Simulation summary

β-Ga2O3 [C2/m], Au on Ga's site, charge +1, spin 1/2, on the Ga site with 6 O at a mean 2.00 Å, about C1 symmetry; r²SCAN on HSE06 geometries; net spin on all the Au atoms 0.39 electrons; net spin on all the Ga atoms 0.00 electrons; net spin on all the O atoms 0.61 electrons